When Pd2Cu3In3 intermetallic [P-62m] is calculated with PBEsol, the lowest ω_opt(Γ) (< 0 if imaginary) is 56.95 cm-1. When IrInS [Pmn21] is calculated with AM05, the reciprocal of the direction-averaged inverse hole effective mass is 0.573 m0. We ran MACE-MPA-0 (machine-learned potential) on V4Ni intermetallic [C2/m] and found that its bulk modulus K is 185 GPa. When wurtzite BeS (under 8 GPa) is calculated with PBEsol, the computed direct gap Eg,dir is 5.023 eV. When Mg3BN3 [P63/m] is calculated with PET-OMAD-S (machine-learned potential) (remark: without LO-TO splitting), the maximum zone-center phonon frequency (no LO-TO splitting) is 1012 cm-1. We ran r2SCAN+D3(BJ) on fcc Ir [Fm-3m] ((111) biaxial strain, ε = -1.6%) and found that its computed electronic band gap is 0.00 eV. When unstrained Ir (fcc, Fm-3m) is measured, the band gap is 0 eV (a metal, no gap). When InGa2P3 (indium gallium phosphide) [C2/m] is calculated with r2SCAN (remark: without LO-TO splitting), the maximum zone-center phonon frequency (no LO-TO splitting) is 463 cm-1. We ran PBEsol on Na4ZnAs2 (sodium zinc arsenide) [R-3m] and found that its volume is 26.5 Å³/atom.